Crystal, Symmetry, System, Theory, Remark, Result, experimental value
wurtzite cadmium(II) telluride, P6₃mc, -, PBEsol, -, cell parameter a 4.585 Å; c-axis lattice parameter 7.520 Å, "a = 4.57, c = 7.47 Å (hexagonal)"
1T-vanadium(IV) sulfide, P3̄m1, "P_S, 1 of 18 replaced", vdW-DF-cx, doubtful: it includes the strain energy of another functional's geometry, ΔE_sub 1.52 eV, -
Fe-Pt-Ni compound FePt₂Ni₂, R3̄m, "(101̄1) face, 4.6 Å thick layer", PBEsol, -, electron work function 5.46 eV, -
Cd₂SSe, P3m1, "Ga_Cd (site 3 of 6), 1 of 18 replaced", MACE-MPA-0 (machine-learned potential), -, ΔE_sub 0.55 eV, -
TiPdSi₂ (titanium palladium silicide), P2₁/m, "(010) face, 5.3 Å thick layer", PET-OMAD-S (machine-learned potential), -, surface formation energy 1.44 J m⁻², -
brucite MgH₂O₂, -, -, PBE+rVV10L, doubtful: it includes the strain energy of another functional's geometry, formation energy -1.79 eV atom⁻¹, "formation enthalpy -924.54 kJ/mol, or -1.9164 eV/atom (298.15 K)"
Al-Cu compound Al₂Cu, P2/m, "(001) face, 6.6 Å thick layer", PBEsol, -, surface formation energy 1.11 J m⁻², -
rock-salt tantalum(IV) carbide, -, "(001) face, 9.0 Å thick layer", PBE, -, average distance from each atom to its closest neighbor 2.139 Å; slab thickness d between the centres of the outermost atoms 6.824 Å; smallest interatomic separation 2.052 Å, -